rev-vdW-DF2 run on Si(100)-(2×1), with one OH and one H on each dimer, and every OH on the same side of the row, band of the Hf-Cl stretch of Cl bonded to Hf (3 modes per cell) at the reacting site before the step O-H* + O-HfCl3* → (O)2HfCl2* + HCl (earlier: HfCl4 binds at O-H and loses Cl as HCl), 1.2 nm² cell (remark: not checked against measurements) finished: per-cell infrared absorption intensity for light polarized normal to the surface = 31 km/mol
PBEsol ΔSCF on r2SCAN+rVV10 geometries run on amorphous HfO2 with 6.7 F per nm², F atom (bonded to Hf of the surface) of reacted F2 (split into 2 × F (on Hf)), coverage 0.84 per nm² (remark: its lab check passed, but had no case like this; one small patch, and a learned potential made the glass; the surface is metastable, as it has a lower form; other products may be lower) finished: binding energy Eb of the fluorine 1s level with respect to the vacuum level of the surface without adsorbates (calibrated to one measured line) = 689.19 eV